DFT results

- amorphous HfO2 with 6.7 F per nm², surface F atom (bonded to Hf, and to Hf of the adsorbate; 2.1 Å below the adsorbate-free surface's top heavy atom; one of 2 alike) beside intact adsorbed HfCl4, coverage 0.84 per nm²: HSE06 ΔSCF on r2SCAN+rVV10 geometries (remark: its lab check passed, but had no case like this; one small patch, and a learned potential made the glass; the surface is metastable, as it has a lower form; a bond of the surface opens) E$_B$(F 1s) (adsorbate-free surface E$_{vac}$ = 0, calibrated to one experimental line) 690.96 eV